## cubic InN, (110) slab, slab thickness = 5.4 Å
DFT-PBE results
mean nearest-neighbour (NN) spacing: 2.107 Å
film thickness (nucleus to nucleus): 3.678 Å
shortest interatomic distance: 2.078 Å

## tetragonal double perovskite GaSr₂SbO₆, (100) slab, slab thickness = 11.0 Å
DFT-r2SCAN results
mean nearest-neighbour (NN) spacing: 2.032 Å
film thickness (nucleus to nucleus): 10.53 Å
shortest interatomic distance: 1.797 Å

## L10 AlTi, (110) slab, slab thickness = 6.0 Å
DFT-PBE results
mean nearest-neighbour (NN) spacing: 2.794 Å
film thickness (nucleus to nucleus): 3.946 Å
shortest interatomic distance: 2.783 Å

## Zn₂BeS₂Se (space group P3m1, no. 156), (112̄0) slab, slab thickness = 3.7 Å
DFT-r2SCAN results
mean nearest-neighbour (NN) spacing: 2.157 Å
film thickness (nucleus to nucleus): 2.543 Å
shortest interatomic distance: 2.002 Å

## PdRuSi₄ (space group R3̄m, no. 166), (112̄0) slab, slab thickness = 8.0 Å
DFT-PBEsol results
mean nearest-neighbour (NN) spacing: 2.436 Å
film thickness (nucleus to nucleus): 6.245 Å
shortest interatomic distance: 2.363 Å

## Mo₂W (space group Cmmm, no. 65), (010) slab, slab thickness = 20.0 Å
DFT-PBEsol results
mean nearest-neighbour (NN) spacing: 2.683 Å
film thickness (nucleus to nucleus): 17.62 Å
shortest interatomic distance: 2.633 Å

## Cd3Hg2S3Se2 (space group R3m), (11-20) surface, 4.3 Å film
DFT-r2SCAN results
mean nearest-neighbour (NN) spacing: 2.493 Å
film thickness (nucleus to nucleus): 2.779 Å
shortest interatomic distance: 2.459 Å

## AlCo (space group R3̄m, no. 166), (101̄0) slab, slab thickness = 6.2 Å
DFT-PBEsol results
mean nearest-neighbour (NN) spacing: 2.405 Å
film thickness (nucleus to nucleus): 5.085 Å
shortest interatomic distance: 2.392 Å

## ZnMgCd₂Cl₈, nanosheet
DFT-PBE results
mean nearest-neighbour (NN) spacing: 2.537 Å
thickness t measured between outermost atomic centres: 2.870 Å
unit-cell edge length a: 7.503 Å
lattice constant b: 13.08 Å
average distance between Zn and its 6 nearest neighbours: 2.514 Å
average distance between Mg and its 6 nearest neighbours: 2.545 Å

## NbTiZrN₃ (space group Imm2, no. 44), (010) slab, slab thickness = 8.8 Å
DFT-PBEsol results
mean nearest-neighbour (NN) spacing: 2.121 Å
film thickness (nucleus to nucleus): 6.761 Å
shortest interatomic distance: 2.062 Å

## Ni (space group Fm-3m), (111) surface, 4.0 Å film
DFT (LDA) results
mean nearest-neighbour (NN) spacing: 2.380 Å
film thickness (nucleus to nucleus): 1.927 Å
shortest interatomic distance: 2.380 Å

## NiMo, film, in (101) orientation,, around 11 Å thick, {111} surface in the parent cubic setting, substitutional Ag on the outermost Ni sites
DFT-PBEsol results
mean nearest-neighbour (NN) spacing: 2.534 Å
thickness t measured between outermost atomic centres: 9.941 Å
shortest interatomic distance between a substituted site and the remainder of the film: 2.762 Å